Task: estimate the DFT (r2SCAN) result for B2 CoFe [Pm-3m, #221] (at a temperature of 600 K) (remark: metallic, and in good metals electrons carry most of the heat; by PBEsol, their part is 310 W/(m K) at 300 K; the lattice part leaves out scattering by electrons, so may be too high).
Answer: phonon thermal conductivity 43 W m⁻¹ K⁻¹, k_L (no isotope scattering) 43 W m⁻¹ K⁻¹, lattice thermal conductivity at a crystallite size of 100 nm 32 W m⁻¹ K⁻¹, lattice heat diffusivity 12 mm²/s, isochoric heat capacity per unit volume 3.53 MJ/(m³ K) and heat-capacity-weighted anharmonic linewidth-to-frequency ratio in percent 0.49

Q: What does DFT (r2SCAN) give for double perovskite La2LiO6Sb?
A: The Li a-axis RMS displacement at 298 K is 0.131 Å, the b-axis RMS displacement of Li at 298 K is 0.133 Å, the rms displacement of Li along c at 298 K is 0.122 Å, the La a-axis RMS displacement at 298 K is 0.076 Å, the b-axis RMS displacement of La at 298 K is 0.079 Å and the rms displacement of La along c at 298 K is 0.075 Å.

Task: estimate the DFT (r2SCAN) result for HfO6ScTa [P42nm, #102] (at a temperature of 600 K).
Answer: phonon thermal conductivity along the a axis 4.8 W m⁻¹ K⁻¹, κ_L along b 4.8 W m⁻¹ K⁻¹ and LTC along the c-axis 5.0 W m⁻¹ K⁻¹

Q: What does HSE06 with spin–orbit coupling give for Cu3PSSe3 [Cm, #8]?
A: The undoped Seebeck coefficient along the best-conducting direction at 600 K is 408 μV/K, the undoped Seebeck coefficient along the best-conducting direction at 900 K is 215 μV/K, the S (undoped, second-best conducting axis, 600 K) is -534 μV/K, the S (undoped, second-best conducting axis, 900 K) is -304 μV/K, the thermopower S at 600 K (undoped, direction of third-highest electrical conductivity) is -208 μV/K and the thermopower S at 900 K (undoped, direction of third-highest electrical conductivity) is 31 μV/K.

Q: What does r2SCAN+U give for calcite-type CNiO3 (at a temperature of 300 K)?
A: The size of cubic forces relative to harmonic forces in per cent for classical thermal motion is 12, the percentage of the inverse lifetime of heat-carrying phonons due to four-phonon collisions is 6 and the coherence contribution to lattice thermal conductivity in percent is 2.

Task: estimate the HSE06 with spin–orbit coupling result for LaInTe2 [Amm2].
Answer: undoped electrical conductivity over relaxation time along the a axis at 300 K 0.0023 ×10¹⁸ per Ω m s, undoped electrical conductivity over relaxation time along the a axis at 600 K 0.30 ×10¹⁸ per Ω m s, undoped electrical conductivity over relaxation time along the a axis at 900 K 1.8 ×10¹⁸ per Ω m s, ratio of b-axis electrical conductivity to relaxation time at 300 K without doping 0.00087 ×10¹⁸ per Ω m s, ratio of b-axis electrical conductivity to relaxation time at 600 K without doping 0.14 ×10¹⁸ per Ω m s and ratio of b-axis electrical conductivity to relaxation time at 900 K without doping 1.1 ×10¹⁸ per Ω m s

Task: estimate the r2SCAN with spin–orbit coupling result for Cs2Ni3Se4 [Fmmm, #69] (remark: The undoped crystal's own electrons and holes change the coefficient by 10 μV/K or more up to 10¹⁸ per cm³ at 600 K and up to 10¹⁹ at 900 K, and the second set's often at heavier doping and lower temperature too. Those values, of which some even have their sign reversed, hang on the gap, and on giving electrons and holes the same relaxation time. r2SCAN usually makes a gap too narrow. HSE06 gives these bands a gap of 1.93 eV).
Answer: undoped Seebeck coefficient at 600 K in the density-of-states scattering model -111 μV/K and undoped Seebeck coefficient at 900 K in the density-of-states scattering model -124 μV/K

Q: What does DFT (r2SCAN) give for CdLaOSb [P4/nmm, #129] (at a temperature of 300 K)?
A: The lattice thermal conductivity along the a axis within a single 100 nm grain is 2.0 W m⁻¹ K⁻¹, the phonon thermal conductivity in the b direction inside one 100 nm grain is 2.0 W m⁻¹ K⁻¹ and the c-axis lattice thermal conductivity of a single 100 nm grain is 0.89 W m⁻¹ K⁻¹.

Task: estimate the r2SCAN+rVV10 result for ordered GeTe0.875Se0.125 [R3m, #160] (remark: without LO-TO splitting).
Answer: highest Γ-point phonon frequency 191 1/cm

Q: What does r2SCAN+U give for MgMnSiO4 [Pnma] (at 600 K)?
A: The median mean free path Λ of thermal energy carriers is 8.9 nm, the median v_g of heat-carrying phonons is 3.7 km s⁻¹ and the τ_median of heat-conducting phonons is 2.3 ps.

Q: What does HSE06 with spin–orbit coupling give for hole carriers in GeSeTe3Zr [Cmc21, #36]?
A: The Seebeck coefficient at 300 K and a carrier concentration of 1e+18 cm⁻³ is 403 μV/K, the Seebeck coefficient at 300 K and a carrier concentration of 1e+19 cm⁻³ is 213 μV/K, the Seebeck coefficient at 300 K and a carrier concentration of 1e+20 cm⁻³ is 79 μV/K and the Seebeck coefficient at 300 K and a carrier concentration of 1e+21 cm⁻³ is 27 μV/K.

Task: estimate the HSE06 with spin–orbit coupling result for hole carriers in AuGaSe2 [P42/m, #84].
Answer: Seebeck coefficient at 300 K and a carrier concentration of 1e+18 cm⁻³ 505 μV/K, Seebeck coefficient at 300 K and a carrier concentration of 1e+19 cm⁻³ 309 μV/K, Seebeck coefficient at 300 K and a carrier concentration of 1e+20 cm⁻³ 134 μV/K and Seebeck coefficient at 300 K and a carrier concentration of 1e+21 cm⁻³ 40 μV/K

Task: estimate the DFT (r2SCAN) result for HHoO [F-43m, #216] (remark: signs depend on the cell's orientation).
Answer: electronic part of the linear electro-optic coefficient r41 -0.88 pm/V

Q: What does r2SCAN+U and HSE06 give for Ni2O8SrV2 [I41cd, #110]?
A: The high-frequency dielectric constant ε_∞ is 4.19, the ionic contribution to the dielectric constant is 8.06, the index of refraction (n) is 2.05, the optical birefringence is 0.022, the below-gap reflectance is 0.118 and the high-frequency polarizability α_∞ is 19.0 Å³ per formula unit.

Q: What does DFT (r2SCAN) give for AuBa2O6Sc [Fm-3m, #225]?
A: The highest lattice vibrational frequency is 737 1/cm, the average phonon frequency is 300 1/cm, the Debye temperature Θ_D based on the mean phonon frequency ⟨ω⟩ is 576 K, the largest frequency gap in the phonon band structure is 168 1/cm, the zero-point energy (ZPE) is 55.9 meV atom⁻¹ and the c_v at 298 K is 0.333 J/(g K).

Task: estimate the r2SCAN+rVV10 result for Ba2Bi2Sr [P-3m1, #164].
Answer: c_v at 298 K 0.158 J/(g K)

Q: What does DFT (r2SCAN) give for FKO6Te3 [R-3, #148] (at a temperature of 300 K)?
A: The size of cubic forces relative to harmonic forces in per cent for classical thermal motion is 15, the percentage of the inverse lifetime of heat-carrying phonons due to four-phonon collisions is 13 and the coherence contribution to lattice thermal conductivity in percent is 39.

Q: What does r2SCAN with spin–orbit coupling give for electrons in HfGe2F8 [C2/m]?
A: The Seebeck coefficient at 600 K and a carrier concentration of 1e+18 cm⁻³ is -715 μV/K, the Seebeck coefficient at 600 K and a carrier concentration of 1e+19 cm⁻³ is -517 μV/K, the Seebeck coefficient at 600 K and a carrier concentration of 1e+20 cm⁻³ is -319 μV/K and the Seebeck coefficient at 600 K and a carrier concentration of 1e+21 cm⁻³ is -125 μV/K.

Q: What does HSE06 with spin–orbit coupling give for hole carriers in AsSe2Te [P1, #1]?
A: The Seebeck coefficient at 300 K and a carrier concentration of 1e+18 cm⁻³ is 507 μV/K, the Seebeck coefficient at 300 K and a carrier concentration of 1e+19 cm⁻³ is 312 μV/K, the Seebeck coefficient at 300 K and a carrier concentration of 1e+20 cm⁻³ is 135 μV/K and the Seebeck coefficient at 300 K and a carrier concentration of 1e+21 cm⁻³ is 35 μV/K.

Task: estimate the DFT (r2SCAN) result for Au3GeSr [P4/nmm, #129].
Answer: ρ (I ∥ a) at 300 K 67 micro-ohm cm and electrical resistivity along the c axis at 300 K 47 micro-ohm cm

Task: estimate the HSE06 with spin–orbit coupling result for n-type conduction in AsCa4OSb [I4mm, #107].
Answer: peak thermoelectric power factor per relaxation time at 300 K 2.8 ×10¹⁰ W/(m K² s), peak thermoelectric power factor per relaxation time at 600 K 9.4 ×10¹⁰ W/(m K² s) and peak thermoelectric power factor per relaxation time at 900 K 21 ×10¹⁰ W/(m K² s)

Q: What does DFT (r2SCAN) give for LaIn3S6 [P21/m] (at 300 K)?
A: The median v_g (heat carriers, highest-κ direction) is 1.5 km s⁻¹ and the median lifetime of heat-carrying phonons along the direction of highest thermal conductivity is 5.3 ps.

Task: estimate the DFT (r2SCAN) result for La2OSe2 [P21/c, #14] (remark: without LO-TO splitting).
Answer: highest Γ-point phonon frequency 413 1/cm

Task: estimate the DFT (r2SCAN) result for Ga2O9Y4 [P21/c, #14].
Answer: square root of the per-axis mean-square displacement (MSD) of Y at 0 K 0.036 Å, square root of the per-axis mean-square displacement (MSD) of Ga at 0 K 0.036 Å and square root of the per-axis mean-square displacement (MSD) of O at 0 K 0.057 Å

Q: What does DFT (r2SCAN) give for BaLa2O7W [P21/c, #14]?
A: The W a-axis RMS displacement at 298 K is 0.061 Å, the b-axis RMS displacement of W at 298 K is 0.063 Å, the rms displacement of W along c at 298 K is 0.064 Å, the O a-axis RMS displacement at 298 K is 0.089 Å, the b-axis RMS displacement of O at 298 K is 0.096 Å and the rms displacement of O along c at 298 K is 0.090 Å.

Task: estimate the hybrid DFT (HSE06) result for AsPrS [Pnma, #62].
Answer: undoped electrical conductivity over relaxation time at 300 K 2.0 ×10¹⁸ per Ω m s, undoped electrical conductivity over relaxation time at 600 K 6.6 ×10¹⁸ per Ω m s and undoped electrical conductivity over relaxation time at 900 K 11 ×10¹⁸ per Ω m s

Task: estimate the DFT (r2SCAN) result for infinite-layer CuO2Sr [P4/mmm, #123] (at a temperature of 600 K).
Answer: lattice thermal conductivity along the a axis within a single 100 nm grain 4.3 W m⁻¹ K⁻¹, phonon thermal conductivity in the b direction inside one 100 nm grain 4.3 W m⁻¹ K⁻¹ and c-axis lattice thermal conductivity of a single 100 nm grain 2.4 W m⁻¹ K⁻¹

Task: estimate the HSE06 with spin–orbit coupling result for hole carriers in collinsite (Ca2Mg(PO4)2·2H2O).
Answer: peak thermoelectric power factor per relaxation time at 300 K 6.8 ×10¹⁰ W/(m K² s), peak thermoelectric power factor per relaxation time at 600 K 11 ×10¹⁰ W/(m K² s) and peak thermoelectric power factor per relaxation time at 900 K 14 ×10¹⁰ W/(m K² s)

Task: estimate the DFT (r2SCAN) result for CuMoO4 [P-1, #2].
Answer: highest lattice vibrational frequency 989 1/cm, frequency of the uppermost LO branch as q → 0 987 1/cm, average phonon frequency 384 1/cm, Debye temperature Θ_D based on the mean phonon frequency ⟨ω⟩ 736 K, largest frequency gap in the phonon band structure 41 1/cm and zero-point energy (ZPE) 71.3 meV atom⁻¹

Q: What does DFT (r2SCAN) give for Ca3Ge4Ir4 [I-43m, #217]?
A: The energy of the highest-frequency phonon mode is 39 meV.

Task: estimate the r2SCAN with spin–orbit coupling result for electrons in PbFCl-type PrOCl [P4/nmm].
Answer: Seebeck coefficient at 300 K and a carrier concentration of 1e+18 cm⁻³ -411 μV/K, Seebeck coefficient at 300 K and a carrier concentration of 1e+19 cm⁻³ -219 μV/K and Seebeck coefficient at 300 K and a carrier concentration of 1e+20 cm⁻³ -71 μV/K

Task: estimate the DFT (r2SCAN) result for Ca4CeN4 [C2/m, #12].
Answer: square root of the per-axis mean-square displacement (MSD) of Ca at 0 K 0.047 Å, square root of the per-axis mean-square displacement (MSD) of Ce at 0 K 0.032 Å and square root of the per-axis mean-square displacement (MSD) of N at 0 K 0.064 Å